DFT results

Crystal, Case, Method, Remark, "Isotropic aggregate bulk modulus, (KV + KR)/2 [GPa]", Modulus of rigidity (Hill average) [GPa]
Zn-substituted polar orthorhombic ZrO₂ with Zn on 9.38% of cation sites and 4.69% of the O sites vacant to compensate it, "σ = 0, single SQS configuration, Zr₂₉Zn₃O₆₁", r²SCAN+rVV10, not checked against measurements, 198, 83